Q: What does rev-vdW-DF2 give for subsurface interstitial S under the Si-terminated hexagonal MoSi2(10-11) surface (1.4 S atoms/nm², most stable site up to 2.15 Å deep) (remark: a host atom moved far off its site; metastable, as a structure with a displaced host atom lies over 1 eV lower)?
A: The maximum atomic displacement d_max in the host is 1.30 angstrom and the host-lattice strain energy is 4.03 eV.

Task: estimate the rev-vdW-DF2 result for atomic nitrogen on Ru(10-11) (1.5 nitrogen atoms per square nanometre, energetically most favourable site).
Answer: maximum atomic displacement d_max in the host 0.07 angstrom and host-lattice strain energy 0.13 eV

Q: What does rev-vdW-DF2 give for atomic oxygen on W(110) (least strongly bound atom of the O adlayer (10.5 nm⁻², 6 per cell), lowest-energy site, other adatoms remaining on the surface)?
A: The magnitude of the largest host-atom displacement from all O in the simulation cell is 0.19 angstrom and the energy cost of the host-lattice distortion caused by all O atoms in the cell together is 0.37 eV.

Task: estimate the rev-vdW-DF2 result for subsurface interstitial N under the Al-terminated Al3Ta(110) surface (1.4 N atoms/nm², most stable site 2.15 to 5 Å deep).
Answer: maximum atomic displacement d_max in the host 0.15 angstrom and host-lattice strain energy 0.33 eV

Task: estimate the rev-vdW-DF2 result for atomic Cl on the Al-terminated γ-TiAl(110) surface (indices of the four-atom cell, 1.5 Cl atoms/nm², most stable site).
Answer: maximum atomic displacement d_max in the host 0.08 angstrom and host-lattice strain energy 0.06 eV